DFT results

The etch step CHF3(g) → CF2 (near the surface, with no covalent bond to it) + F (on 1 Sn) + H (on 1 O) (CHF3 breaking its C-F bond) on rutile-structured SnO2 (110) surface without adsorbates (1.29 nm² slab model) was studied in HSE06-D3(BJ)//r2SCAN+rVV10 (remark: not checked against measurements; sensitive to the slab's thickness), where its activation barrier (from the adsorbed state) equals 0.76 eV, its transition-state energy (relative to the separated reactants) equals 0.15 eV and its overall barrier (largest rise from any state to a later one) equals 0.76 eV.

the wurtzite polymorph of ZnO missing 2.08% of its lattice oxygen with the resulting vacancies uncompensated (homogeneous ferroelectric switching via the layered hexagonal (h-BN-like) state, Zn48O47 supercell, zero external stress) was studied in r2SCAN (remark: not checked against measurements), where its switching barrier equals 121.1 meV per formula unit, its energy of the reversed state relative to the start, with the dopants left in place equals 0.0 meV per formula unit and its spontaneous polarization (half the charge switched along c) equals 85.5 μC/cm².

the reaction star-C4* → CCC* + C* on Si-terminated MnP-type RhSi(011) (axes b < a < c) (star-C4: three bare carbon atoms around a fourth) was studied in optB88-vdW//rev-vdW-DF2 (remark: the same calculation in rev-vdW-DF2 missed its lab check), where its activation barrier from the adsorbed reactant equals 0.92 eV.

Within HSE06-D3//r2SCAN+rVV10, AlCl3 adsorbed on fluorinated rutile TiO2(110), with 5.2 terminal F and 5.2 bridging F per nm² (coverage 0.87 per nm², intact) (remark: not checked against measurements; the gap nearly closes, so it's sensitive to the cell and method; depends on the slab's thickness; counts from the monomer, though the vapour can be largely dimers; the surface is metastable, as it has a lower form) is found to have an adsorption energy (negative if bound) of -1.24 eV.

the homogeneous gas reaction Zn(C2H5)2 + OH → Zn(CH3CH)(C2H5) + H2O (abstraction route) was studied in PW6B95-D3(BJ)//ωB97X-D3(BJ) (remark: the same calculation in ωB97M-V missed its lab check on activation energies), where its activation enthalpy at 298 K (from separated reactants, doublet path) equals -53.3 kJ/mol.

hexafluorobutadiene adsorbed on α-cristobalite SiO2(101) with 4.9 Si-CH3 per nm² (coverage 0.61 per nm², reacted: C5H3F6 (with CH3 from the surface, on Si)) was studied in r2SCAN+rVV10 (remark: not checked against measurements; other products may be lower), where its reactive adsorption energy from the gas (negative if exothermic) equals -1.09 eV.

Within CCSD(T)//ωB97X-D3(BJ), the gas-phase EI fragmentation SiHClI + e⁻ → [SiHI]⁺ + Cl + 2e⁻ (remark: not checked against measurements) is found to have a thermochemical threshold energy at 0 K of 12.02 eV.

A Ga atom (bonded to 4 O and 1 H; to 4 O without the defect; 1.94 Å from the defect) at an O vacancy holding two H (charge 0; as two H on metals; the missing O was bonded to 3 Ga; nearest metals Ga at 1.9 Å, Ga at 2.0 Å, Ga at 2.4 Å, Ga at 3.3 Å and Ga at 3.4 Å) in amorphous Ga-Zn oxide (Ga:Zn = 2:1) was studied in r2SCAN (remark: not checked against measurements; a learned potential made the glass; with the core hole its sign may differ), where its initial-state Ga 1s binding-energy shift (relative to its element's mean in the defect-free film) equals 0.42 eV and its initial-state Ga 1s binding-energy shift (relative to the same atom without the defect) equals 0.15 eV.

an adatom of In on free-standing monolayer 1T-PtSe2 was studied in r2SCAN+rVV10 (remark: not checked against measurements), where its formation energy when neutral (from solid In) equals 0.87 eV.

Within r2SCAN with HSE06 band edges + a polaron self-interaction correction, interstitial F in HfSiO4 (I41/amd) (remark: a lower state may be missing; a charge may not be stable; such peaks were too low in GaN) is found to have an emission peak if radiative (electron capture at charge 0) of 2.92 eV.

ZrO2, polar orthorhombic phase (Pca21) ((001) film, -3% biaxial strain, single domain, axis 1 = long axis, axis 3 ∥ P (fluorite reference)) was studied in r2SCAN (remark: not checked against measurements), where its elastic constant C11 equals 467 GPa, its elastic constant C22 equals 392 GPa, its elastic constant C33 equals 421 GPa, its elastic constant C23 equals 160 GPa, its elastic constant C13 equals 144 GPa and its elastic constant C12 equals 215 GPa.

Within RPBE, an ordered alloy with Ca on 1 of 8 Al sites in AlN (P63mc) (wurtzite structure, neutral Al7CaN8 cell of symmetry Cm, in shear on (10-10) along [-12-10], other stresses relaxed) (remark: not checked against measurements; the structure may change to another form before the highest stress; the cell distorts with no load, and only one orientation of that was followed; earlier instabilities weren't tested) is found to have an ideal shear strength (first peak of the true stress) of 11.3 GPa, an engineering shear strain at the peak stress of 21 % and a change in the ideal shear strength from the pure host's of -37.0 %.